DFT results

| compound | case | theory | remark | result |
|---|---|---|---|---|
| Pt 2-mer on clean Si(100) reconstructed p(2×2) with buckled dimers | minimum-energy geometry found, adsorbate–surface reaction allowed | r2SCAN+rVV10 | this method missed its lab check; an atom lies within the surface; it reacts with the surface, and a lower structure may well be missing | E_b/n relative to isolated adatoms (positive = attractive) 0.27 eV |
| 2-atom Cu cluster on TiN(111) terminated by a complete F layer at the positions of the next N layer | best structure from the search, no reaction with the substrate | r2SCAN+rVV10 | this method missed its lab check; an idealized termination | E_b/n relative to isolated adatoms (positive = attractive) 1.18 eV; detachment energy of one atom to an isolated adatom 2.37 eV; energy per atom above the bulk-metal reference 2.74 eV; E_b = (E_slab + n E_atom − E_cluster/slab)/n 1.40 eV |